DFT results

According to r2SCAN with spin–orbit coupling, Cs2RbRhCl6 [Fm-3m] has a band gap Eg including spin-orbit coupling (r2SCAN) of 2.10 eV.
According to r2SCAN with spin–orbit coupling, Sr5B4TeO14 [P4/mnc] has a band gap Eg including spin-orbit coupling (r2SCAN) of 3.55 eV.
At the r2SCAN with spin–orbit coupling level, C16H20Cl2N4O4 [C2] shows a band gap Eg including spin-orbit coupling (r2SCAN) of 3.75 eV.
At the r2SCAN with spin–orbit coupling level, C7H8N2O3 [Pnma] shows a band gap Eg including spin-orbit coupling (r2SCAN) of 1.58 eV.
According to r2SCAN with spin–orbit coupling, NaUO2(BO3) [Pbcm] has a band gap Eg including spin-orbit coupling (r2SCAN) of 2.10 eV.
According to r2SCAN with spin–orbit coupling, AcBr3 (actinium bromide) [P63/m] has a band gap Eg including spin-orbit coupling (r2SCAN) of 4.39 eV.
According to r2SCAN with spin–orbit coupling, Rb3Co(CN)6 (rubidium hexacyanocobaltate(III)) [P21/c] has a band gap Eg including spin-orbit coupling (r2SCAN) of 4.81 eV.
According to r2SCAN with spin–orbit coupling, K2WO9P2 [C2/c] has a band gap Eg including spin-orbit coupling (r2SCAN) of 4.22 eV.
According to r2SCAN with spin–orbit coupling, Mg2Na3F7 [I4/mmm] has a band gap Eg including spin-orbit coupling (r2SCAN) of 6.92 eV.
At the r2SCAN with spin–orbit coupling level, C15H13KN2OS2 [P-1] shows a band gap Eg including spin-orbit coupling (r2SCAN) of 2.14 eV.
At the r2SCAN with spin–orbit coupling level, C12H12ClNO3 [P-1] shows a band gap Eg including spin-orbit coupling (r2SCAN) of 2.74 eV.
According to r2SCAN with spin–orbit coupling, ReRbF8 [P4/nmm] has a band gap Eg including spin-orbit coupling (r2SCAN) of 2.23 eV.